zinc monoxide, Ag on the Zn site (Ag_{Zn}), charge 0, spin 1/2, about C3v symmetry, nucleus: Zn with 4 O at 1.96 to 2.00 Å, 3.26 Å from the atom with the most spin, mean of 3 alike by PBEsol on HSE06 geometries (remark: the isotropic part lacks core polarization) → isotropic ⁶⁷Zn hyperfine coupling a -4.96 MHz, axial ⁶⁷Zn hyperfine coupling b (A∥ = a + 2b) -0.93 MHz
indium gallium zinc oxide (P2/m, monoclinic), P on the O site (P_{O}), Ga and Zn ordered in rows, charge +2, spin 1/2, on the O site with 2 Ga and 2 Zn at a mean 2.03 Å, about C1 symmetry, nucleus: Zn with 3 O at 1.83 to 1.99 Å and 1 P at 2.30 Å, 2.3 Å from the atom with the most spin by HSE06 (remark: this charge is never the stable one; the isotropic part lacks core polarization) → isotropic ⁶⁷Zn hyperfine coupling a 22.8 MHz, axial ⁶⁷Zn hyperfine coupling b (A∥ = a + 2b) 12.2 MHz